bare Cu(111) versus methylated amorphous SiO2 (a model of SiOCH), with 2.8 Si-CH3 and 1.4 OH per nm², initial uptake of trimethylaluminium with no inhibitor, precursor at 10 Pa / transition-state theory on r2SCAN+rVV10 (no better than guessing on published processes) (remark: this method missed its lab check on sticking probabilities; first steps on ideal surfaces, not a film's selectivity; one patch of a glass that a learned potential made; the limits are for a further step that takes 1 s or no time; the slab may have a lower form; this approach missed its lab check on selectivity; uptake on Cu(111) may be too high) / log10 uptake-rate ratio, Cu(111) over SiOCH, at 150 °C (lower bound): -2.6 / log10 uptake-rate ratio, Cu(111) over SiOCH, at 250 °C (lower bound): -2.9 / log10 uptake-rate ratio, Cu(111) over SiOCH, at 350 °C (lower bound): -2.7 / maximum log10 ratio of uptake rates, Cu(111) over SiOCH, at 150 °C (upper bound): 0.0 / maximum log10 ratio of uptake rates, Cu(111) over SiOCH, at 250 °C (upper bound): 0.1 / maximum log10 ratio of uptake rates, Cu(111) over SiOCH, at 350 °C (upper bound): 0.5